When an Ag_i center in 4H-SiC [P63mc] (4H polytype, charge 0, spin 1/2, about Cs symmetry, nucleus: Si with 4 C at 1.87 to 1.90 Å and 1 Si at 2.55 Å, 2.55 Å from the atom with the most spin, mean of 2 alike) is calculated with DFT-HSE06 (remark: this charge is never the stable one; the isotropic part lacks core polarization), the A_iso(²⁹Si) is -30.1 MHz and the axial spin-dipolar term b of the ²⁹Si A-tensor (A∥ = a_iso + 2b) is -0.43 MHz.
When Au on Si's site next to interstitial Mn in diamond cubic Si [Fd-3m] (charge +1, spin 3/2, about C3v symmetry, nucleus: Si with 4 Si at 2.34 to 2.35 Å, 4.84 Å from the atom with the most spin, mean of 3 alike) is calculated with DFT-HSE06 (remark: may be spin-contaminated; sensitive to the k-mesh; the isotropic part lacks core polarization), the A_iso(²⁹Si) is -6.24 MHz and the axial spin-dipolar term b of the ²⁹Si A-tensor (A∥ = a_iso + 2b) is -0.32 MHz.
When Si_N–Ti_Si in beta-Si3N4 (charge +2, spin 3/2, on the N site with 3 Si at a mean 1.74 Å, about Cs symmetry, nucleus: Si with 4 N at 1.73 to 1.74 Å, 4.85 Å from the atom with the most spin, mean of 2 alike) is calculated with DFT-HSE06 (remark: the ground state is unsure; the isotropic part lacks core polarization), the A_iso(²⁹Si) is -5.66 MHz and the axial spin-dipolar term b of the ²⁹Si A-tensor (A∥ = a_iso + 2b) is -0.51 MHz.